compound & space group & method & mean interatomic distance between copper and its 12 nearest neighbouring atoms [Å] \\
\hline
CoCu2Pd6 & Immm & DFT-PBEsol & 2.675 \\